Computed values

With r2SCAN, we obtain for a Sc-on-Mg substitution adjacent to a F-on-O substitution in MgO (space group #225) (lowest formation energy configuration for each q) (remark: the spin is unsure; the supercell may bias an open shell's anisotropy; not checked against measurements) a minimum dE_f/dε over defect orientations for biaxial tensile strain in the (001) plane, charge state 0 of -228 meV/%, a largest (most positive or least negative) strain derivative of the formation energy among defect orientations, (001) biaxial tension, q = 0 of -168 meV/%, a strain derivative of the defect formation energy for uniaxial stress along [110] (tensile strain positive), charge state 0, minimum over defect orientations of -136 meV/% and a maximum ∂E$_{form}$/∂ε over orientations, uniaxial tension along [110] with lateral relaxation, charge state 0 of -47 meV/%.
With DD-r²SCAN, we obtain for a vacancy of O next to a vacancy of Si in Si2N2O (space group Cmc21) (in its lowest form at each charge) (remark: the supercell may bias an open shell's anisotropy; not checked against measurements) a gradient of formation energy against tensile biaxial strain, (001) plane, charge -1, p-type limit (E$_{F}$ at VBM) of -120 meV/% and a first derivative of the defect formation energy with respect to tensile strain, [100] uniaxial stress, q = -1, Fermi level pinned at the top of the valence band of 2 meV/%.
With r2SCAN, we obtain for a N-on-O substitution adjacent to a Ba-on-Hf substitution in monoclinic HfO$_{2}$ (lowest formation energy configuration for each q) (remark: the supercell may bias an open shell's anisotropy; not checked against measurements) a gradient of formation energy against tensile biaxial strain, (001) plane, charge +2, p-type limit (E$_{F}$ at VBM) of -309 meV/% and a first derivative of the defect formation energy with respect to tensile strain, [100] uniaxial stress, q = +2, Fermi level pinned at the top of the valence band of -64 meV/%.
With r2SCAN, we obtain for an O-site vacancy adjacent to a Sr-on-Zr substitution in monoclinic ZrO$_{2}$ (lowest formation energy configuration for each q) (remark: the supercell may bias an open shell's anisotropy; not checked against measurements) a gradient of formation energy against tensile biaxial strain, (001) plane, charge -1, p-type limit (E$_{F}$ at VBM) of -174 meV/% and a first derivative of the defect formation energy with respect to tensile strain, [100] uniaxial stress, q = -1, Fermi level pinned at the top of the valence band of -65 meV/%.
Calculations on Zn on In's site next to a vacancy of In in bixbyite In2O3 (space group Ia-3) (in its lowest form at each charge) with HSE06 (remark: the supercell may bias an open shell's anisotropy; not checked against measurements) yield a min. slope of formation energy vs. (001) biaxial tensile strain across orientational variants of the defect, q = -1, E$_{F}$ = VBM of -23 meV/%, a maximum dE_f/dε over defect orientations for biaxial tensile strain in the (001) plane, q = -1, E$_{F}$ at the VBM of 49 meV/%, a strain derivative of the defect formation energy for uniaxial stress along [110] (tensile strain positive), charge state -1, E$_{F}$ at the VBM, minimum over defect orientations of -44 meV/% and a maximum strain derivative of the defect formation energy over orientations, uniaxial tension along [110], charge state -1, Fermi level at the VBM of 78 meV/%.
With DD-r²SCAN, we obtain for a Ga-on-Si substitution adjacent to a C-on-O substitution in alpha-quartz SiO$_{2}$ (space group #154) (lowest formation energy configuration for each q) (remark: the pair may not be bound; the supercell may bias an open shell's anisotropy; depends on the cell's size; not checked against measurements) a gradient of formation energy against tensile biaxial strain, (001) plane, charge -2, p-type limit (E$_{F}$ at VBM) of -49 meV/%, a strain derivative of the defect formation energy for uniaxial stress along [100] (tensile strain positive), charge state -2, E$_{F}$ at the VBM, minimum over defect orientations of -102 meV/% and a maximum strain derivative of the defect formation energy over orientations, uniaxial tension along [100], charge state -2, Fermi level at the VBM of 53 meV/%.
With DD-r²SCAN, we obtain for a Ni-on-Al substitution in rhombohedral LaAlO$_{3}$ (space group #167) (lowest formation energy configuration for each q) (remark: rough, as the host's stress is far from linear; the supercell may bias an open shell's anisotropy; not checked against measurements) a gradient of formation energy against tensile biaxial strain, (001) plane, charge -1, p-type limit (E$_{F}$ at VBM) of -166 meV/% and a first derivative of the defect formation energy with respect to tensile strain, [100] uniaxial stress, q = -1, Fermi level pinned at the top of the valence band of -39 meV/%.
Calculations on Li at an interstitial site adjacent to a Zn-on-Ga substitution in beta-Ga$_{2}$O$_{3}$ (lowest formation energy configuration for each q) with r2SCAN (remark: the supercell may bias an open shell's anisotropy; not checked against measurements) yield a gradient of formation energy against tensile biaxial strain, (001) plane, charge +2, p-type limit (E$_{F}$ at VBM) of -220 meV/% and a first derivative of the defect formation energy with respect to tensile strain, [100] uniaxial stress, q = +2, Fermi level pinned at the top of the valence band of -135 meV/%.
Calculations on La on Hf's site next to N on O's site in HfSiO4 (space group I41/amd) (in its lowest form at each charge) with HSE06 (remark: the pair may not be bound; the supercell may bias an open shell's anisotropy; not checked against measurements) yield a gradient of formation energy against tensile biaxial strain, (001) plane, charge -1, p-type limit (E$_{F}$ at VBM) of -394 meV/%, a strain derivative of the defect formation energy for uniaxial stress along [100] (tensile strain positive), charge state -1, E$_{F}$ at the VBM, minimum over defect orientations of -204 meV/% and a maximum strain derivative of the defect formation energy over orientations, uniaxial tension along [100], charge state -1, Fermi level at the VBM of -171 meV/%.
With HSE06, we obtain for a Ge-site vacancy adjacent to a Sb-on-Ge substitution in rutile GeO$_{2}$ (space group #136) (lowest formation energy configuration for each q) (remark: the supercell may bias an open shell's anisotropy; not checked against measurements) a gradient of formation energy against tensile biaxial strain, (001) plane, charge -2, p-type limit (E$_{F}$ at VBM) of -331 meV/%, a strain derivative of the defect formation energy for uniaxial stress along [100] (tensile strain positive), charge state -2, E$_{F}$ at the VBM, minimum over defect orientations of -102 meV/% and a maximum strain derivative of the defect formation energy over orientations, uniaxial tension along [100], charge state -2, Fermi level at the VBM of -80 meV/%.
Calculations on a Fe-on-Y substitution in cubic Y$_{2}$O$_{3}$ (lowest formation energy configuration for each q) with r2SCAN (remark: the supercell may bias an open shell's anisotropy; not checked against measurements) yield a min. slope of formation energy vs. (001) biaxial tensile strain across orientational variants of the defect, q = -1, E$_{F}$ = VBM of 40 meV/%, a maximum dE_f/dε over defect orientations for biaxial tensile strain in the (001) plane, q = -1, E$_{F}$ at the VBM of 61 meV/%, a strain derivative of the defect formation energy for uniaxial stress along [110] (tensile strain positive), charge state -1, E$_{F}$ at the VBM, minimum over defect orientations of 3 meV/% and a maximum strain derivative of the defect formation energy over orientations, uniaxial tension along [110], charge state -1, Fermi level at the VBM of 34 meV/%.
With HSE06, we obtain for a Pb-on-Al substitution in corundum (Al$_{2}$O$_{3}$) (lowest formation energy configuration for each q) (remark: the supercell may bias an open shell's anisotropy; not checked against measurements) a biaxial strain coefficient of the formation energy, (001) plane, tensile strain positive, charge state q = 0 of -478 meV/% and a strain coefficient of the formation energy for uniaxial stress along [100], tension positive, charge state q = 0 of -168 meV/%.
Calculations on an Y-on-Zr substitution adjacent to a La-on-Zr substitution in zircon-type ZrSiO$_{4}$ (lowest formation energy configuration for each q) with DD-r²SCAN (remark: the supercell may bias an open shell's anisotropy; not checked against measurements) yield a gradient of formation energy against tensile biaxial strain, (001) plane, charge +1, p-type limit (E$_{F}$ at VBM) of -473 meV/%, a strain derivative of the defect formation energy for uniaxial stress along [100] (tensile strain positive), charge state +1, E$_{F}$ at the VBM, minimum over defect orientations of -233 meV/% and a maximum strain derivative of the defect formation energy over orientations, uniaxial tension along [100], charge state +1, Fermi level at the VBM of -217 meV/%.
Calculations on In on Sn's site next to Sb on Sn's site in rutile SnO2 (space group P42/mnm) (in its lowest form at each charge) with HSEsol (remark: the supercell may bias an open shell's anisotropy; not checked against measurements) yield a gradient of formation energy against tensile biaxial strain, (001) plane, charge +1, p-type limit (E$_{F}$ at VBM) of -22 meV/% and a first derivative of the defect formation energy with respect to tensile strain, [100] uniaxial stress, q = +1, Fermi level pinned at the top of the valence band of -4 meV/%.
With DD-r²SCAN, we obtain for an Y-on-Ca substitution adjacent to a Na-on-Ca substitution in fluorite CaF$_{2}$ (lowest formation energy configuration for each q) (remark: the supercell may bias an open shell's anisotropy; not checked against measurements) a min. slope of formation energy vs. (001) biaxial tensile strain across orientational variants of the defect, q = +1, E$_{F}$ = VBM of -61 meV/%, a maximum dE_f/dε over defect orientations for biaxial tensile strain in the (001) plane, q = +1, E$_{F}$ at the VBM of 12 meV/%, a strain derivative of the defect formation energy for uniaxial stress along [110] (tensile strain positive), charge state +1, E$_{F}$ at the VBM, minimum over defect orientations of -24 meV/% and a maximum strain derivative of the defect formation energy over orientations, uniaxial tension along [110], charge state +1, Fermi level at the VBM of 3 meV/%.
With DD-r²SCAN, we obtain for an O-site vacancy adjacent to a Sr-on-La substitution in hexagonal La$_{2}$O$_{3}$ (lowest formation energy configuration for each q) (remark: the supercell may bias an open shell's anisotropy; not checked against measurements) a biaxial strain coefficient of the formation energy, (001) plane, tensile strain positive, charge state q = 0 of -93 meV/%, a strain derivative of the defect formation energy for uniaxial stress along [100] (tensile strain positive), charge state 0, minimum over defect orientations of -27 meV/% and a maximum ∂E$_{form}$/∂ε over orientations, uniaxial tension along [100] with lateral relaxation, charge state 0 of -13 meV/%.